{"formula": "RuPtIr2Co2", "sg": "Pm", "case": "SL with (m, n) = (2, 2)", "xc": "LDA", "average distance between Ru and its 12 nearest neighbours [angstrom]": 2.620, "average distance between Pt and its 12 nearest neighbours [angstrom]": 2.671}